* amorphous HfO2 with 6.7 OH per nm², tetrakis(dimethylamido)hafnium adsorbed on a full inhibitor layer of benzenethiol (bound by PhSH + OH* → C6H5S* + H2O; 4.2 per nm²), 1.19 nm² cell, gas at 10 Pa: transition-state theory on ωB97M-V//r2SCAN+rVV10 (remark: not checked against measurements; one patch of a glass that a learned potential made; with estimated vibrations) log10 of the equilibrium fractional coverage by the intact molecule, ignoring reactions (250 °C) -8.1
* non-crystalline SiO₂ with 4.1 surface OH groups per square nanometer, HfCl4 adsorbed, at a gas pressure of 10 Pa, in a 1.45 nm² simulation cell: transition-state theory on rev-vdW-DF2//r2SCAN+rVV10 (remark: not checked against measurements; one patch of a glass that a learned potential made; the slab has a lower form) log10 of the equilibrium fractional coverage by the intact molecule, ignoring reactions (250 °C) -4.4
* amorphous Si₃N₄ with 4.3 NH₂ and 4.3 NH per 100 Å² of surface, HfCl4 adsorbed on a full inhibitor layer of HCOOH (bound by HCOOH + NH2* → CHO2* + NH3; 4.3 per nm²), at a gas pressure of 10 Pa, in a 1.16 nm² simulation cell: transition-state theory on rev-vdW-DF2//r2SCAN+rVV10 (remark: not checked against measurements; one patch of a glass that a learned potential made; the slab has a lower form; with estimated vibrations) log10 of the equilibrium fractional coverage by the intact molecule, ignoring reactions (250 °C) -0.2
* amorphous Al2O3 with 7.2 OH per nm², Mo(CO)6 adsorbed on a full inhibitor layer of ethanol (bound by EtOH + OH* → C2H5O* + H2O; 5.4 per nm²), 1.11 nm² cell, gas at 10 Pa: transition-state theory on ωB97M-V//r2SCAN+rVV10 (remark: not checked against measurements; one patch of a glass that a learned potential made; the slab has a lower form; with estimated vibrations) log10 of the equilibrium fractional coverage by the intact molecule, ignoring reactions (250 °C) -7.0
* bare W(110), tetrakis(dimethylamido)hafnium adsorbed on a full inhibitor layer of methanethiol (bound by MeSH → CH3S* + ½ H2; 8.1 per nm²), 1.48 nm² cell, gas at 10 Pa: transition-state theory on rev-vdW-DF2//r2SCAN+rVV10 (remark: not checked against measurements; with estimated vibrations) log10 of the equilibrium fractional coverage by the intact molecule, ignoring reactions (250 °C) -10.0
* bare Ru(0001), triethylaluminium adsorbed on a full inhibitor layer of (dimethylamino)trimethylsilane (bound by SiMe3(NMe2) → SiC5H14N* + ½ H2; 1.9 per nm²), less one molecule per cell,, 1.57 nm² cell, gas at 10 Pa: transition-state theory on rev-vdW-DF2//r2SCAN+rVV10 (remark: not checked against measurements; with estimated vibrations) log10 of the equilibrium fractional coverage by the intact molecule, ignoring reactions (250 °C) 0.0
* bare copper(111), bis(cyclopentadienyl)cobalt adsorbed on a full inhibitor layer of acetylacetone (enol) (bound by Hacac → C5H7O2* + ½ H2; 2.7 per nm²), at a gas pressure of 10 Pa, in a 1.48 nm² simulation cell: transition-state theory on optB88-vdW//r2SCAN+rVV10 (remark: not checked against measurements; the inhibitors move aside, over an unknown barrier; with estimated vibrations) log10 of the equilibrium fractional coverage by the intact molecule, ignoring reactions (250 °C) -4.6
* bare TiN(100) slab, Mo(C6H6)2 adsorbed on a full inhibitor layer of bis(dimethylamino)dimethylsilane (bound by SiMe2(NMe2)2 → SiC4H12N* + C2H6N*; 1.1 per nm²), less one molecule per cell,, at a gas pressure of 10 Pa, in a 1.78 nm² simulation cell: transition-state theory on optB88-vdW//r2SCAN+rVV10 (remark: not checked against measurements; a structure isn't fully relaxed; its electronic state is in doubt; with estimated vibrations) log10 of the equilibrium fractional coverage by the intact molecule, ignoring reactions (250 °C) -3.6
* bare molybdenum(110), MoCl5 adsorbed on a full inhibitor layer of pyridine (bound by pyridine → C5H4N* + ½ H2; 4.6 per nm²), less one molecule per cell,, at a gas pressure of 10 Pa, in a 1.54 nm² simulation cell: transition-state theory on rev-vdW-DF2//r2SCAN+rVV10 (remark: not checked against measurements; the adsorbed precursor is ionized, so this holds only at about one per cell; with estimated vibrations) log10 of the equilibrium fractional coverage by the intact molecule, ignoring reactions (400 °C) 0.0
* bare platinum(111), HfCl4 adsorbed on a full inhibitor layer of (dimethylamino)trimethylsilane (bound by SiMe3(NMe2) → SiC5H14N* + ½ H2; 1.8 per nm²), less one molecule per cell,, at a gas pressure of 10 Pa, in a 1.67 nm² simulation cell: transition-state theory on rev-vdW-DF2//r2SCAN+rVV10 (remark: not checked against measurements; with estimated vibrations) log10 of the equilibrium fractional coverage by the intact molecule, ignoring reactions (250 °C) 0.0
* hydroxylated m-ZrO₂(1̄11), bridging OH coverage 4.5 nm⁻², MoOF4 adsorbed, at a gas pressure of 10 Pa, in a 1.33 nm² simulation cell: transition-state theory on HSE06-D3(BJ)//r2SCAN+rVV10 (remark: not checked against measurements; includes a rearrangement of the surface) log10 of the equilibrium fractional coverage by the intact molecule, ignoring reactions (250 °C) 0.0